DFT results

With r²SCAN, we obtain for SrCaH2Cl2 (P4mm) an ab-plane hole mass of 5.5 m_e and a m*h,∥c of 19 m_e.
Calculations on Al2O3 (P1) with r²SCAN yield an effective mass of electrons at an angle of 15° to the crystallographic a axis of 0.45 m_e, an electron effective mass m* along a direction tilted 13° from the reciprocal axis b* of 0.46 m_e and an electron effective mass me* at 9° from the (001) normal of 0.51 m_e.
Calculations on trigonal YScWO6 (P-31c) with r²SCAN yield a bulk modulus divided by modulus of rigidity of 2.09, a longitudinal wave velocity of 6.55 km s⁻¹, a shear sound velocity of 3.54 km s⁻¹, an average elastic wave velocity vm of 3.95 km s⁻¹, a ΘD of 503 K and a minimum lattice contribution to the thermal conductivity of 1.4 W/(m·K).
With r2SCAN+rVV10, we obtain for triclinic C13H11ClN2O2 (P-1) a Vzz(Cl) of 34.5 ×10²¹ V/m², an electric field gradient asymmetry η at the chlorine nucleus of 0.17, a magnitude of the Cl quadrupole coupling constant of 68.1 MHz and a highest pure quadrupole resonance frequency of chlorine of 34.2 MHz.
With r²SCAN, we obtain for monoclinic CsV3O8 (P21/m) an energy spacing of the two uppermost valence bands of 0.00 eV.
Calculations on monoclinic C10H19Br2N3 (P21) with r2SCAN + spin-orbit coupling yield a hole-band spin splitting of 56 meV and a magnitude of the conduction-band spin splitting of 0.00 meV.
Calculations on orthorhombic Ga5Sn (Immm) with r²SCAN yield a formation energy per atom of 0.14 eV atom⁻¹.
With r²SCAN, we obtain for Ni5P4 (P63mc) a lightness (L*) of 77, an a* value of 1, a color parameter b* of 6 and a CIELAB chroma C* of 6.